4H-silicon carbide, N dopant on a C site neighboring an O dopant on a C site, on the hexagonal site of C and the hexagonal site of C, net spin 0 μB at charge +3 and 1 μB at charge +2; HISS (remark: the pair isn't bound at some charges; such values missed their lab check); relaxation energy (charge +3, from the geometry of charge +2): 1.28 eV; relaxation energy (charge +2, from the geometry of charge +3): 0.60 eV
silicon (Si), Re substitutional; HSE (remark: unreliable, as a larger cell changes the relaxation energy greatly); relaxation energy (electron capture at charge 0): 0.15 eV
monoclinic hafnia, C dopant on an O site neighboring a Si dopant on a Hf site, on the O site with 4 Hf neighbours at a mean 2.20 Å, net spin 0 μB at charge +2 and 1 μB at charge +1, in a metastable form at charge +2; DD-r2SCAN (remark: it has rearranged away from the named sites; one charge is never the lowest (negative U); such values missed their lab check); relaxation energy (charge +2, from the geometry of charge +1): 1.31 eV; Huang Rhys factor (charge +2, from the geometry of charge +1): 33; effective phonon energy (charge +2, along the +2/+1 configuration coordinate): 34 meV; relaxation energy (charge +1, from the geometry of charge +2): 1.30 eV; Huang Rhys factor (charge +1, from the geometry of charge +2): 35; effective phonon energy (charge +1, along the +2/+1 configuration coordinate): 32 meV
aluminum nitride (AlN), P dopant on an Al site, net spin 0 μB at charge +2 and 1 μB at charge +1; DD-r2SCAN (remark: one charge is never the lowest (negative U); from an extrapolated curve; such values missed their lab check); relaxation energy (charge +1, from the geometry of charge +2): 1.49 eV; Huang Rhys factor (charge +1, from the geometry of charge +2): 23